Calculated properties

Crystal  Space group  System  Functional  DOS near EF (about ±0.2 eV) [states/eV per atom]
WMo2ReS8  Pm  sheet, 2 layers  PBEsol  0.398